crystal  case  theory  remark  mean length of the C-Ru bonds to the surface [Å]  mean Bader charge of a molecule's largest adsorbed fragment [e]  change in the cell's dipole moment from the uninhibited surface (positive if its positive end points outward) [e Å]
bare Ru(0001) surface  inhibitor layer of benzenethiol (bound by PhSH → C6H5* + S* + ½ H2), grafting density 0.6 molecules/nm², 1.57 nm² simulation cell  r2SCAN+rVV10  the first product reacted further; this form may be reached only by further steps  2.27  -0.56  0.44